First-principles data

At the transition-state theory on r2SCAN+rVV10 level, the reaction O-H* + Hf(NMe2)4 → O-Hf(NMe2)3* + HNMe2 (Hf(NMe2)4 = tetrakis(dimethylamido)hafnium) at a full inhibitor layer of bis(dimethylamino)dimethylsilane (bound by SiMe2(NMe2)2 + H* → SiC4H12N* + C2H7N; 1.7 per nm²), less one molecule per cell, on amorphous HfO2 with 6.7 OH/nm² (at a gas pressure of 10 Pa, in a 1.19 nm² simulation cell) (remark: not checked against measurements; one patch of a glass that a learned potential made; other bonds change too; with estimated vibrations) shows a log10 of the prefactor of the reaction from the adsorbed state in s⁻¹ at 250 °C of 9.9, a common logarithm of the forward reaction rate coefficient (per second, from the adsorbed state) at 250 °C of 11.8, a log10 of the rate constant of the reverse reaction in s⁻¹ at 250 °C of 12.4 and a log10 γ (γ = reaction probability per collision) at 250 °C of 0.0.
According to PBEsol on r2SCAN+rVV10 geometries, Hf-doped rutile TiO2 (5 Hf replacing Ti in 8 formula units) (single Imm2 quasirandom structure, fully optimized at zero pressure, rutile prototype axes, a ≤ b) (remark: not checked against measurements) has an average oxygen Born charge along a of -2.76 e, a mean oxygen dynamical effective charge along the b axis of -2.76 e and a mean Z*cc(O) of -3.32 e.
According to RPBE, the Σ9 (221)[1-10] symmetric tilt grain boundary in fluorite CoSi2 (remark: not checked against measurements; may include another fault beside the boundary; a lower structure may exist) has an EGB of 0.798 J/m^2.
According to scalar-relativistic ωB97M-V, the Zr + Lu system (two neutral atoms in free space) (lowest-energy state found, with respect to the isolated atoms) (remark: not checked against measurements) has an interaction energy at a separation of 0.35 Å of 9580.2 eV, an interaction energy at a separation of 0.4 Å of 6561.0 eV, an interaction energy at a separation of 0.45 Å of 4619.8 eV, an interaction energy at a separation of 0.5 Å of 3282.7 eV, an interaction energy at a separation of 0.6 Å of 1707.2 eV and an interaction energy at a separation of 0.7 Å of 962.5 eV.
At the CCSD(T)//ωB97X-D3(BJ) level, gaseous TiMeCl (name: chloro(methyl)titanium) (remark: not checked against measurements) shows a first vertical ionization energy of 7.64 eV and an adiabatic IE of 7.35 eV.
At the HSE06 level, near-interfacial V_O in an amorphous Hf0.5Zr0.5O2/SiO2 bilayer, both layers amorphous (interface 1, depth 3.1 Å into a-SiO2, first shell of 2 Si, Fermi energy at the a-Hf0.5Zr0.5O2 VBM, molecular O2 as reference) (remark: one site in one model; a nearby site is lower; a lower state of another sort isn't counted; not checked against measurements) shows a ΔHf (q = +1) of 3.74 eV.
At the ωB97M-V//ωB97X-D3(BJ) level, the gas-phase dissociative electron attachment e⁻ + Mo(NtBu)2H → Mo(NtBu)H + NtBu⁻ (remark: not checked against measurements; the double hybrid and the other functionals disagree) shows a thermochemical threshold at 0 K of 4.39 eV.
At the a mean-field microkinetic model on rev-vdW-DF2 (worse than guessing on published processes) level, thermal ALD of Ir on Ir(211) from Ir(MeCp)(chd), then N2H4 (doses: 10 Pa for 2 s then 100 Pa for 10 s, with 5 s purges, chd: 1,3-cyclohexadiene) (remark: this model missed its lab check; every site acts as a step edge in the model; the precursor already loosens a ligand as it lands; the model has no sink for the precursor's carbon, so any that stays limits growth; by-products leave only because the model's crowding weakens their binding; self-limited growth; growth that counts as self-limited may still rise with the dose) shows a net number of Ir atoms deposited per unit area per cycle at 400 °C of 10 atoms/nm².
At the rev-vdW-DF2//r2SCAN+rVV10 level, the etch step HCl(g) → Cl (held as an anion, near the surface but with no covalent bond to it) + H (on 1 O) (HCl splitting its H-Cl bond, starting over Ga and O) on amorphous InGaZnO4 with an OH coverage of 6.9 nm⁻² (cell area 1.16 nm²) (remark: not checked against measurements; one patch of a glass that a learned potential made; the surface is metastable, as it has a lower form) shows a reaction energy relative to the separated reactants of -0.95 eV.
At the r2SCAN+rVV10//rev-vdW-DF2 level, the reaction CH3Cl* → CH3* + Cl* on Si-terminated hexagonal MoSi2(10-11) (remark: the same calculation in rev-vdW-DF2 missed its lab check) shows an activation energy from the adsorbed reactant of 1.04 eV and a transition-state energy referenced to the vapour-phase reactant of 0.67 eV.
According to dielectric-dependent range-separated hybrid r2SCAN, Ge on In's site beside a vacancy of Se in free-standing monolayer InSe (remark: the defect holds the carrier little better than the perfect sheet does; such values missed their lab check) has a charge-state transition level (+/2+) referenced to the VBM of 0.03 eV, a charge-state transition level (+/2+) under the CBM of 3.15 eV and a vacuum-aligned ε(+2/+1) of -6.92 eV.
At the BEEF-vdW on rescaled rev-vdW-DF2 geometries level, substitutional Sb at a lattice site 0.7 Å below the stepped Rh(211) surface (remark: the same calculation in rev-vdW-DF2 missed its lab check on pure metals) shows a Sb-on-Rh defect formation energy E_f (chemical potentials: gas-phase SbH3 − 3/2 H2 for Sb, elemental solid for Rh) of -3.27 eV and a solute segregation energy (zero at the corresponding site 4.5 Å deep, negative where this site is more stable) of -1.59 eV.